DFT results

formula; space group; system; method; result
GaAgMg₂Se₄; I4̄2m; (100) surface plane, film 14.9 angstroms in thickness; r²SCAN; valence band maximum below the vacuum level 6.12 eV
Al₃AgMn₂; P4/mmm; neutral vacant Al site (VAl) (next to 4 Al and 8 Mn), pure-element reservoirs, 24-atom supercell; SevenNet-l3i5 (machine-learned potential); formation energy 2.54 eV